{"compound": "SrHo2S4", "space_group": "Pnma", "method": "r2SCAN meta-GGA", "modulus of rigidity (G) [GPa]": 35.8, "E [GPa]": 91.0, "Poisson coefficient": 0.27, "ρ [g/cm³]": 5.34, "K [GPa]": 65.1, "universal anisotropy factor AU": 0.20, "observed": "density 5.37 g/cm³ (CaFe2O4 type, X-ray density)"}
{"compound": "Ba3Cu4Si2", "space_group": "C2/m", "method": "r2SCAN meta-GGA", "modulus of rigidity (G) [GPa]": 18.8, "E [GPa]": 49.5, "Poisson coefficient": 0.31, "ρ [g/cm³]": 5.51, "K [GPa]": 44.2, "universal anisotropy factor AU": 0.90}